Calculated properties

a mean-field microkinetic model on optB88-vdW//rev-vdW-DF2 (worse than guessing on published processes) predicts that thermal ALD of TiSi2 on Si-terminated C54-TiSi2(111) from Ti(N(CH3)2)2Cl2, then SiH3N(CH3)2 (doses: 10 Pa for 2 s then 100 Pa for 10 s, with 5 s purges) (remark: this model missed its lab check; growth from the precursor alone may be false; the model has no sink for the precursor's carbon, so any that stays limits growth; saturation is unsure, as dense layers rebuild the surface; no growth of TiSi2, with solid SiC favoured; that may be false, as this functional puts deposition too far uphill; the precursor alone deposits more if its residues can form a compound) has a net GPC (Si, 300 °C) of 0.0063 atoms/nm², a net GPC (Ti, 300 °C) of 0.00 atoms/nm², a net GPC (Si, 400 °C) of 0.017 atoms/nm² and a net GPC (Ti, 400 °C) of 0.0084 atoms/nm².